compound  case  theory  remark  log D (base 10, D in cm²/s) for the +1 charge state at 100 °C  log D (base 10, D in cm²/s) for the +1 charge state at 200 °C  log D (base 10, D in cm²/s) for the +1 charge state at 300 °C  log D (base 10, D in cm²/s) for the +1 charge state at 400 °C
interstitial H in amorphous InGaZnO4 of low density (5.53 g/cm³)  168-atom sample no. 2  HSE06 + transition-state theory with r2SCAN prefactors  a learned potential made the glass; the activation energy is too high, to judge by measurements  -19.5  -15.6  -13.1  -11.3